DFT results

AlN(0001) surface with spectator H adatoms away from the reaction site, reaction C2H5* → H* + C2H4(g) (β-hydride elimination; the group's β H atom goes to a surface Al atom that is two bonds from its site) at two neighbouring top atoms (Al-C2H5 and Al-H), H-covered to 0.75 monolayer, 1.00 nm² periodic surface cell by r2SCAN+rVV10 => transition-state Bader charge of the reacting H atom -0.74 e
NH₂/NH-terminated β-Si₃N₄(0001) (6.0 and 6.0 nm⁻², respectively), reaction N-H* + N-Sn(NMe2)3* → (N)2Sn(NMe2)2* + HNMe2 (later ligand exchange; following N-H* + Sn(NMe2)4 → N-Sn(NMe2)3* + HNMe2; the grafted Sn is bonded to one NH of the surface), 1.50 nm² surface cell by r2SCAN+rVV10 (remark: charges from the smooth valence density) => transition-state Bader charge of the reacting hydrogen atom 0.49 e, transition-state Bader charge of the reacting tin atom 2.12 e